Computed values

Task: estimate the r2SCAN+rVV10 shifted to the HSE06 gap result for trigonal InBaSb (P3m1).
Answer: refractive index at 589 nm (across c) 4.14 and refractive index at 589 nm (along c) 3.51

Task: estimate the r2SCAN shifted to the HSE06 gap result for tetragonal Ta3Pb2RbO10 (P4/mmm).
Answer: refractive index at 589 nm (across c) 2.19 and refractive index at 589 nm (along c) 2.20